{"formula": "BaSiSb₂O₈", "sg": "C2/m, #12", "xc": "HSE06", "mean distance from the Sb site to its 4 nearest neighbours [Å]": 1.880}
{"formula": "WMoSSe₃", "sg": "Pm, #6", "case": "uniaxial strain ε = +0.8% along [010]", "xc": "r2SCAN+D3(BJ)", "longest distance from Mo to its first shell of neighbours [Å]": 2.536, "mean transverse strain [%]": -0.139}
{"formula": "Na₂HgMnCl₆", "sg": "R3, #146", "case": "alternating spin-up and spin-down (101̄1) planes", "xc": "PBEsol", "magnetic moment [μB per atom]": 0.0}
{"formula": "Cr₂Ru", "sg": "Fd3̄m, #227", "case": "under 1.5 GPa", "xc": "LDA", "density of states within about 0.2 eV of the Fermi level [states/eV per atom]": 0.768}
{"formula": "Ca₂HfZrSb₄", "sg": "P2/m, #10", "xc": "HSE06", "calculated band gap [eV]": 0.0}
{"formula": "AgAuSn", "sg": "F4̄3m, #216", "xc": "LDA", "remark": "without LO-TO splitting", "highest zone-center phonon [cm⁻¹]": 159}
{"formula": "CeIr₃B", "sg": "Pm3̄m, #221", "case": "(001) in-plane biaxial strain of -0.8%", "xc": "PBEsol", "spin polarisation near the Fermi level [%]": 35.45, "largest spin moment on one atom [μB]": 0.153, "energy relative to the unstrained cell [meV/atom]": 2.582, "mean in-plane stress, positive in tension [GPa]": -3.418}
{"formula": "Mn₂CrGa₃", "sg": "P4/mmm, #123", "xc": "PBEsol", "remark": "not the ground state", "magnetic moment [μB per atom]": 0.2}
{"formula": "PdPtCu₂O₄", "sg": "P2/m, #10", "xc": "PBEsol+DMFT", "largest lasting moment of a d shell in the paramagnet [μB]": 0.566, "largest instantaneous moment of a d shell [μB]": 0.971, "mass enhancement of the quasiparticles": 2.065}
{"formula": "HfMo₈", "sg": "I4/mmm, #139", "xc": "PET-OMat-S (machine-learned potential)", "formation energy [eV per atom]": 0.0}
{"formula": "Rb2MgCdF6", "sg": "Fm-3m", "xc": "HSE06+BSE", "binding energy of the lowest direct exciton [eV]": 1.651, "refractive index at 589 nm with excitons": 1.565}
{"formula": "TiAu6Sn", "sg": "C2/m", "case": "+2.25% biaxial strain in the (001) plane", "xc": "r2SCAN", "density of states within about 0.2 eV of the Fermi level [states/eV per atom]": 0.473, "energy relative to the unstrained cell [meV/atom]": 4.677, "mean in-plane stress, positive in tension [GPa]": 1.911}